Simulation summary

formula	case	theory	remark	molecular adsorption energy (negative if bound) [eV]
a-SiO₂ with a surface OH coverage of 4.1 per nm²	HfI4 adsorbed on a full inhibitor layer of acetic acid (bound by AcOH + OH* → C2H3O2* + H2O; 3.4 per nm²), less one molecule per cell,, supercell area of 1.45 nm²	ωB97M-V//r2SCAN+rVV10	not checked against measurements; one patch of a glass that a learned potential made; the slab has a lower form	-1.58